First-principles data

HSE06+D3(BJ) run on monoclinic HfPt2Se3Te3 in No. 8, 2D sheet, 1 layer (remark: doubtful: this k-mesh is coarse for a metal) finished: E_vac − E_VBM = 4.93 eV
DFT-r2SCAN run on rhombohedral ScTi3Ni8 in No. 160 finished: formation energy from the elements = -0.38 eV per atom
r2SCAN+D3(BJ)-ATM+SOC run on monoclinic Ag8Al3(001) surface in No. 12, 10.1 Å film finished: calculated E_gap = 0.00 eV
DFT-HSE06 run on Ta3VCr2Co2 in I4mm (remark: doubtful: it includes the strain energy of another functional's geometry) finished: formation energy from the elements = 0.27 eV per atom
PBE0 run on monoclinic Hg3S2Se in No. 8 finished: calculated maximum bandgap in the neighbourhood of the Fermi energy = 1.033 eV, calculated ε(lowest unoccupied) − ε(highest occupied) = 1.033 eV
DFT-r2SCAN run on orthorhombic Ta3WRu2(001) surface in No. 74, 13.4 Å film finished: ⟨d_NN⟩ = 2.688 Å, vertical distance between the film's topmost and bottommost nuclei = 11.24 Å, shortest nearest-neighbor distance = 2.561 Å
DFT-PBEsol run on orthorhombic Rh2Ni3 in No. 71 finished: DOS near E_F (about ±0.2 eV) = 1.913 states/eV per atom, spin polarisation of the electronic states near the Fermi level = -2.41 %, G_VRH = 101.5 GPa, Hill Young's modulus E_H = 263.8 GPa, highest spin magnetic moment among all atomic sites = 0.409 μB, Hill-averaged Poisson ratio = 0.300
MS-B86bl run on NbO-type MoN, point defect O_N, 1 in 12 (remark: doubtful: it includes the strain energy of another functional's geometry) finished: substitution energy = -2.50 eV
DFT-r2SCAN run on tetragonal Sr2BaBN3 in No. 123 finished: calculated E_gap = 0.35 eV
DFT-PBEsol run on Ca2LaAu2, (101) film, about 8 Å thick (on the ordered crystal's own axes), with Sr for the outermost Ca finished: DOS near E_F (about ±0.2 eV) = 0.915 states/eV per atom
r2SCAN+SOC run on orthorhombic Mg5In(100) surface in No. 38, 9.7 Å film (remark: doubtful: it includes the strain energy of another functional's geometry) finished: surface energy γ = 0.75 J/m^2
DFT-r2SCAN run on CsPbInCl6 in P312 finished: formation energy from the elements = -1.59 eV per atom
DFT-PBEsol run on tetragonal MgCe6Sn in No. 123 finished: ρ_calc = 7.937 g/cm³, ⟨d_NN⟩ = 3.299 Å, unit-cell parameter a = 4.691 Å, unit cell dimension c = 9.355 Å, mean bond length at the Ce site for 12-fold coordination = 3.314 Å
DFT-PBEsol run on Y2Ni2O5 in P42/m finished: electron effective mass m* = 1.81 m₀
BLYP run on M'-YTaO4 in P2/c, Na substituting for Ta, 25% Na finished: total spin moment per cell = 4 μB, highest spin magnetic moment among all atomic sites = 0.626 μB
DFT-PBEsol run on La2Fe2CoPtB4 in C222 (remark: doubtful: it relaxed to a cell whose proportions differ from the given one's by over 8%) finished: isotropic aggregate V_P = 5.503 km s⁻¹, transverse elastic wave velocity in the polycrystal = 3.157 km s⁻¹, Debye temperature (elastic) = 436.4 K
r2SCAN+rVV10 run on orthorhombic Fe2NiTe2 in No. 72, 2D sheet, 1 layer finished: cleaving energy = 0.37 J/m^2
DFT (LDA) run on YAuIn in P31m, neutral In-on-Y antisite, 27-atom cell finished: DOS near E_F (about ±0.4 eV) = 0.446 states/eV per atom
vdW-DF3-opt1 run on TiNiSi2 in P4/nmm, (100) surface, 10.7 Å film (remark: doubtful: it includes the strain energy of another functional's geometry) finished: surface energy γ = 2.30 J/m^2
DFT-HSE06 run on orthorhombic Nb6Mo5Mn(001) surface in No. 71, 20.2 Å film (remark: doubtful: it includes the strain energy of another functional's geometry) finished: surface energy γ = 2.88 J/m^2
HSE12s run on CaY4Rh5 in P4/mmm, (110) surface, 7.2 Å film finished: calculated E_gap = 0.00 eV
v2-sregTM run on tetragonal Rh2Zn(001) surface in No. 139, 21.9 Å film finished: DOS near E_F (about ±0.2 eV) = 1.469 states/eV per atom
DFT-PBEsol run on rhombohedral Nb2CSb(11-20) surface in No. 166, 9.8 Å film finished: DOS near E_F (about ±0.2 eV) = 0.807 states/eV per atom
DFT-r2SCAN run on trigonal Hf4Sb2AsP in No. 164, neutral point defect As_i, 32-atom cell, from the pure elements finished: formation energy = 3.66 eV